AgF4Ru (P2_1/c, no. 14) by r2SCAN meta-GGA -> heat of formation -1.64 eV/atom